First-principles data

Task: estimate the optB86b-vdW result for Tl4PbO3 in R-3m.
Answer: net magnetic moment μ 0.00 μB per atom

Task: estimate the HSE result for Mg2ZnAs2 in P4_2/nmc.
Answer: net magnetic moment μ 0.00 μB per atom

Task: estimate the r2SCAN+rVV10 result for KNbB2O6 in Pmn2_1.
Answer: net magnetic moment μ 0.00 μB per atom

Q: What does r²SCAN give for PaZn2Al2 in I4/mmm?
A: The net magnetic moment μ is 0.23 μB per atom.

Task: estimate the r²SCAN result for SrMg2Ge2O7 in Cmcm.
Answer: net magnetic moment μ 0.00 μB per atom

Task: estimate the r²SCAN result for Pt2Au in P63mc.
Answer: net magnetic moment μ 0.00 μB per atom

Task: estimate the r²SCAN result for molybdenum difluoride dioxide (MoO2F2) in Cc.
Answer: net magnetic moment μ 0.00 μB per atom

Q: What does r²SCAN give for Be2BrF3 in Ima2?
A: The net magnetic moment μ is 0.00 μB per atom.

Task: estimate the rev-vdW-DF2 result for LaBiOSe2 in P4/nmm.
Answer: net magnetic moment μ 0.00 μB per atom

Task: estimate the HSE result for matlockite-type lead fluorobromide.
Answer: net magnetic moment μ 0.00 μB per atom

Task: estimate the r2SCAN+rVV10 result for CaBeI4 in Pmn2_1.
Answer: net magnetic moment μ 0.00 μB per atom

Q: What does r²SCAN give for cubic double perovskite strontium magnesium tungstate?
A: The net magnetic moment μ is 0.00 μB per atom.

Task: estimate the GGA-PBEsol result for TiNbC2 in R-3m.
Answer: net magnetic moment μ 0.00 μB per atom

Q: What does optB86b-vdW give for orthorhombic BeSiN2 in Pna21?
A: The net magnetic moment μ is 0.00 μB per atom.

Q: What does r²SCAN give for Ta4MoC5 in I4/m?
A: The net magnetic moment μ is 0.00 μB per atom.

Q: What does r²SCAN give for Pt13In9 in C2/m?
A: The net magnetic moment μ is 0.00 μB per atom.

Q: What does r²SCAN give for Ni2Po2I in R-3m?
A: The net magnetic moment μ is 0.00 μB per atom.

Task: estimate the r²SCAN result for LiNb2O5 in Cmcm.
Answer: net magnetic moment μ 0.00 μB per atom

Q: What does r²SCAN give for Li2Ag3 in R-3m?
A: The net magnetic moment μ is 0.00 μB per atom.

Q: What does r²SCAN give for SrPtSb in P-6m2?
A: The net magnetic moment μ is 0.00 μB per atom.

Task: estimate the GGA-PBEsol result for Th2Al2C3 in C2/m.
Answer: net magnetic moment μ 0.00 μB per atom

Q: What does r2SCAN+rVV10 give for Ba13Sn8Si6As22 in I-42m?
A: The net magnetic moment μ is 0.00 μB per atom.

Task: estimate the r²SCAN result for CASN (CaAlSiN3) in Cc.
Answer: net magnetic moment μ 0.00 μB per atom

Q: What does r2SCAN+rVV10 give for Mg9Se8I2 in P-3m1?
A: The net magnetic moment μ is 0.00 μB per atom.

Q: What does r²SCAN give for SrAg2GeS4 in I-42m?
A: The net magnetic moment μ is 0.00 μB per atom.

Q: What does r2SCAN+rVV10 give for barium hafnium sulfide (BaHfS3) in I4/mcm?
A: The net magnetic moment μ is 0.00 μB per atom.

Q: What does r2SCAN+rVV10 give for FLiBe (Li2BeF4) in I-42m?
A: The net magnetic moment μ is 0.00 μB per atom.

Q: What does r²SCAN give for ThBiAs in P4/nmm?
A: The net magnetic moment μ is 0.00 μB per atom.

Task: estimate the r²SCAN result for Mg7Bi in P-6m2.
Answer: net magnetic moment μ 0.00 μB per atom

Task: estimate the r2SCAN+rVV10 result for MoPb12S2 in P-3m1.
Answer: net magnetic moment μ 0.00 μB per atom

Q: What does r²SCAN give for Zn2PI in P-4m2?
A: The net magnetic moment μ is 0.00 μB per atom.

Task: estimate the r²SCAN result for Ti4NiH5 in Cmc21.
Answer: net magnetic moment μ 0.00 μB per atom